First-principles data

Hf$_2$S$_5$SeTi (Cm) | rev-vdW-DF2 (remark: doubtful: it includes the strain energy of another functional's geometry) | mixing energy relative to Hf$_2$TiS$_6$ and Hf$_2$TiSe$_6$ in the C2/m structure 3.942 meV per atom